DFT results

OFR2 run on CaMgAl (space group C2/m), neutral Mg-on-Al antisite, 36-atom cell, from the pure elements (remark: doubtful: it includes the strain energy of another functional's geometry) finished: E_f = 0.28 eV